Ca5P3 in P63/mcm, (10-12) surface; r²SCAN+rVV10; workfunction: 2.93 eV
tetragonal WSi in P4/nmm, No. 129, (110) face; r²SCAN; workfunction: 4.52 eV
zincblende chromium nitride, (110) face; r²SCAN; workfunction: 4.01 eV
tetragonal Cu3AsS4, (102) face; r²SCAN+rVV10; workfunction: 5.56 eV